According to DFT-r2SCAN, a (11-20)-oriented hexagonal TiBiSe₂ surface in P-6m2 (7.0 Å thick) has a specific surface energy of 0.56 J/m^2. At the MACE-MPA-0 (machine-learned potential) level, a (101)-oriented tetragonal Zr₄CuGa surface in P4/mcc (6.1 Å thick) shows a specific surface energy of 1.54 J/m^2. According to DFT-PBEsol, a (010)-oriented orthorhombic Pt₃Cu₂In surface in Cmmm (12.1 Å thick) has a specific surface energy of 1.61 J/m^2. According to DFT-r2SCAN, the (11-20) surface of HfZrAsP in P-3m1 (9.2 Å film) has a specific surface energy of 1.76 J/m^2. At the DFT-r2SCAN level, a (010)-oriented monoclinic Ba₂CaWO₆ surface in C2/m (5.9 Å thick) shows a specific surface energy of 1.04 J/m^2. According to DFT-r2SCAN, the (110) surface of In3As2Sb in Cmc21 (13.0 Å film) has a specific surface energy of 0.44 J/m^2. According to DFT-r2SCAN, a (100)-oriented orthorhombic LaRhSn₂ surface in Cmcm (4.5 Å thick) has a specific surface energy of 0.91 J/m^2. According to SevenNet-0 (machine-learned potential), a (110)-oriented tetragonal ScAg₄ surface in I4/m (4.6 Å thick) has a specific surface energy of 1.08 J/m^2. At the DFT-r2SCAN level, a (111)-oriented cubic MnSb₂ surface in Pa-3 (3.7 Å thick) shows a specific surface energy of 0.53 J/m^2. At the EAM (force field) level, a (110)-oriented tetragonal CoPt₂Ni surface in P4/mmm (5.7 Å thick) shows a specific surface energy of 2.51 J/m^2. At the DFT-PBEsol level, a (110)-oriented cubic IrRhZnSn surface in F-43m (6.6 Å thick) shows a specific surface energy of 1.44 J/m^2. At the PET-MAD-S 1.6 (machine-learned potential) level, the (110) surface of ScPt2In in Fm-3m (11.5 Å film) shows a specific surface energy of 1.05 J/m^2. At the EAM (force field) level, a (001)-oriented orthorhombic Ta₆W₅Al surface in Immm (13.6 Å thick) shows a specific surface energy of 2.33 J/m^2. At the DFT (LDA) level, a (001)-oriented orthorhombic CaO₂ surface in Immm (6.8 Å thick) (remark: doubtful: it includes the strain energy of another functional's geometry) shows a specific surface energy of 0.91 J/m^2. According to DFT (LDA), a (001)-oriented cubic PdPS surface in P2₁3 (14.5 Å thick) (remark: doubtful: it includes the strain energy of another functional's geometry) has a specific surface energy of 0.66 J/m^2. According to DFT-PBEsol, a (100)-oriented tetragonal NaAlSe₂ surface in I4/mcm (15.1 Å thick) has a specific surface energy of 0.20 J/m^2.